First-principles data

According to r2SCAN, Ni at the (11-23)[1-100] symmetric tilt grain boundary in hcp Ru (substituting for Ru, 3.63 solute atoms per nm²) (remark: the solute changed the boundary's structure) has a minimum Ni-Ru distance of 2.46 Å, a Bader partial charge on the Ni solute of 0.01 e and an expansion normal to the boundary relative to the clean boundary of -0.09 Å.